DFT results

| formula | space group | case | method | remark | result |
|---|---|---|---|---|---|
| HF-mediated Si–O bond hydrolysis in Si(OSiH3)(OH)2–OSiH3 (SiO2 cluster model) in water | - | 3 additional explicit water molecules, 1 M etchant, associative mechanism | ωB97M-V/SMD//B3LYP-D4 | this method missed its lab check | activation free energy at 25 °C (largest rise from the reactants or any earlier minimum) 89.9 kJ mol⁻¹; base-10 logarithm of the per-bond Eyring rate in s⁻¹ at 25 °C and an etchant concentration of 1 mol L⁻¹ -3.0; common logarithm of the per-bond second-order rate constant k2 in L mol⁻¹ s⁻¹ (Eyring theory, 25 °C, infinite dilution) -3.0 |
| distorted-rutile NbO2 | I41/a | point defect N_O, site 16f (3 × Nb, mean bond length 2.08 Å) | HSE06 | this charge state isn't settled | nearest-neighbour N–Nb distance, charge state +1 1.86 Å; off-center distance of the N dopant, charge state +1 0.03 Å; nearest-neighbour N–Nb distance, charge state 0 1.90 Å; off-center distance of the N dopant, charge state 0 0.19 Å; nearest-neighbour N–Nb distance, charge state -1 1.86 Å; off-center distance of the N dopant, charge state -1 0.05 Å |
| cleavage of the Si–O bond by aqueous H2F3⁻ in the Si(OH)F2-OSiH3 cluster model of SiO2 | - | 3 additional explicit water molecules, 1 M etchant, associative mechanism | ωB97M-V/C-PCM//B3LYP-D4 | this method missed its lab check | activation free energy at 25 °C (largest rise from the reactants or any earlier minimum) 31.7 kJ mol⁻¹; base-10 logarithm of the per-bond Eyring rate in s⁻¹ at 25 °C and an etchant concentration of 1 mol L⁻¹ 7.2 |
| organosilicate glass (SiCOH) with CH3/Si = 1/3 (Si30C10O55H30 model) | - | reaction Si-O + H2O → Si-OH + H-O of one molecule with one Si-O bond, one scissile bond of 1.62 Å selected for a low-lying transition state, with 4 O around the target Si and 2 Si around the leaving O, whose other bond is at 122° to it | PBE0-D3(BJ) on r²SCAN+rVV10 geometries | the same calculation in r2SCAN+rVV10 missed its lab check on reaction energies; the glass is a bond-switching model | reaction energy ΔE referenced to the isolated molecule and the bare glass, negative if favorable -0.25 eV |